With MACE-MPA-0 (machine-learned potential), we obtain for NaZr<sub>2</sub>SbTe<sub>2</sub> [R-3m] an elastic constant C44 of 23.33 GPa, a Poisson's ratio (Hill average) of 0.303, a longitudinal speed of sound in a polycrystal of 3.364 km/s, a transverse speed of sound in a polycrystal of 1.787 km/s and an elastic Debye temperature of 196.8 K.
Calculations on InAl5 [P4/mmm] with PET-OMAD-S (machine-learned potential) yield an elastic constant C44 of 2.81 GPa and a Poisson's ratio (Hill average) of 0.428.